Calculated properties

silicon (space group C2/m), uniaxially strained by -1% along [100]; r2SCAN; longest distance from Si to its first shell of neighbours 2.405 Å; mean transverse strain 0.209 %
CuSiO3 (space group Pmma), -1.5% uniaxial strain along [010]; r²SCAN+D3(BJ) (remark: not the ground state); longest distance from Si to its first shell of neighbours 1.653 Å; mean transverse strain 0.379 %
ordered Si0.5Sn0.5 (space group Pmma); r2SCAN; longest distance from Si to its first shell of neighbours 2.600 Å
TiSi3C4 (space group Amm2); r2SCAN; longest distance from Si to its first shell of neighbours 1.937 Å